Computed values

Formula, Space group, Case, Functional, Remark, Result
KVP₂S₇, C2, -, r2SCAN, -, rms atomic displacement of potassium per Cartesian direction at 298 K 0.266 Å; rms atomic displacement of vanadium per Cartesian direction at 298 K 0.121 Å; rms atomic displacement of phosphorus per Cartesian direction at 298 K 0.117 Å; rms atomic displacement of sulfur per Cartesian direction at 298 K 0.145 Å
Ca2HfZrO6, P21/c, "Hf on Zr's site, in the growth that favours it most", r2SCAN with HSE06 band edges, further charges may be stable, defect formation energy at the valence band maximum (q = 0) 0.00 eV
La₅Ga₂Te, I4/mcm, -, r2SCAN, -, C66 15.5 GPa
Cs₅N₂I₄, P2/m, -, r2SCAN+rVV10, -, hole effective mass at 2° from the a* axis 19 m0; hole band mass in a direction inclined at 2° to [001] 28 m0
BaAg₂SiS₄, I222, -, r2SCAN, -, root mean square displacement (RMSD) of Ag along the crystallographic a axis at 298 K 0.130 Å; root-mean-square displacement of silver atoms along b at 298 K 0.162 Å; rms thermal displacement of Ag atoms parallel to c at 298 K 0.231 Å; root mean square displacement (RMSD) of Ba along the crystallographic a axis at 298 K 0.121 Å; root-mean-square displacement of barium atoms along b at 298 K 0.116 Å; rms thermal displacement of Ba atoms parallel to c at 298 K 0.104 Å
ZrMnSi, P4/nmm, -, r2SCAN + SOC, -, Mn orbital magnetic moment (spin quantization axis along c) 0.009 Bohr magnetons; manganese orbital moment m_orb for S ∥ a 0.015 Bohr magnetons
ZnGa₂O₄ (zinc gallate), Imma, "Al on the Zn site (Al_Zn), in the growth that favours it most", r2SCAN with HSE06 band edges, further charges may be stable, defect formation energy at the valence band maximum (q = 0) 0.49 eV
amorphous Ge₃₇Si₃₁Te₃₂ (at.%), -, -, r2SCAN with HSE06's shift, "a learned potential made the glass; this method failed a lab check: Tauc gap, between like materials", calculated E_Tauc 0.559 eV
MoO(SO₄), P1̄, -, r2SCAN+U shifted to the HSE06 gap, -, "linear absorption coefficient (direct transitions, 589 nm) 29 per μm"
Bi2Se3 on GeI2, -, -, r2SCAN+rVV10 with HSE06 band edges, -, barrier height for electrons going from the bottom layer to the top layer -1.872 eV
Ba₄AuBiI₂, P2/m, -, r2SCAN+rVV10, -, atomic volume 43.6 Å^3/atom
Pnma Ni2Si(100) on Pm-3m K3AuO(100), -, -, r2SCAN+rVV10 with HSE06 band edges, this method failed a lab check: a barrier's change between two metals on one substrate, n-type SBH 0.00 eV; p-type SBH 1.41 eV